Computed values

Hf2TiSiO8 (I-4m2), (001) biaxial strain, ε = +1% / LDA / average electron effective mass: 1.63 m_0